baddeleyite-type HfO2, H_i-F_O, on the O site with 3 Hf neighbours at a mean 2.08 Å, net spin 0 μB at charge 0 and 1 μB at charge -1 | DD-r2SCAN (remark: one charge is never the lowest (negative U); from an extrapolated curve; such values missed their lab check) | relaxation energy in charge state -1, from the equilibrium geometry of charge state 0 0.89 eV | S_HR in charge state -1, from the geometry of charge state 0 24